Calculated properties

compound, space group, case, theory, result
IrTiHf2O8, -, "(010) slab, t_film ≈ 10 Å, surface ∥ parent {110}_tet, S replacing the outermost O", TM, density of states within about 0.2 eV of the Fermi energy 0.265 states/eV per atom; spin polarisation near the Fermi level -85.58 %; maximum atom-resolved spin moment 0.535 μ_B
Sn3TaSSe7, "Pm, monoclinic", "2D sheet, 1-layer slab", r2SCAN, density of states within about 0.2 eV of the Fermi energy 0.148 states/eV per atom